First-principles data

Crystal & System & Functional & Remark & Solute-induced increase in specific grain boundary resistance [fΩ m²] & Specific resistance [fΩ m²] & Mean electron reflectivity [%] & Area-normalized Landauer conductance [×10¹⁵ S/m²] \\
\hline
B solute at the Σ5 (310)[001] STGB in bcc W & interstitial solute, areal density 6.3 nm⁻² & LAK + Landauer transport & the same calculation in r2SCAN missed its lab check on pure metals' clean boundaries; the solute changed the boundary's structure; may not be converged & 1.34 & 2.62 & 66.7 & 0.2546 \\
Zn-decorated (001) Σ5 twist GB in BCC Mo & occupying Mo lattice sites, 1.01 solutes per nm² & PBEsol + Landauer transport & the same calculation in r2SCAN missed its lab check on pure metals' clean boundaries; may not be converged & 0.010 & 1.08 & 57.9 & 0.5352 \\
Ag at the Σ3(112)[1$\bar{1}$0] symmetric tilt GB in fcc Ir & occupying Ir lattice sites, 1.38 solutes per nm² & r2SCAN + Landauer transport & this method missed its lab check on pure metals' clean boundaries; may not be converged & 0.012 & 0.586 & 53.9 & 0.9193 \\